Computed values

According to DFT-r2SCAN, ordered MnAl0.5Ga0.5 [P4/mmm, #123] has a DOS near EF (about ±0.2 eV) of 0.584 states/eV per atom, a mean Fermi velocity ⟨vF⟩ of 4.183 10⁵ m/s, a spin polarisation of the electronic states near the Fermi level of -15.86 % and a largest atomic spin magnetic moment of 2.710 μ_B.
According to DFT-HSE06, BaCu2O3 [Cmmm, #65] (+1% biaxial strain in the (001) plane) has a DOS near EF (about ±0.2 eV) of 0.187 states/eV per atom.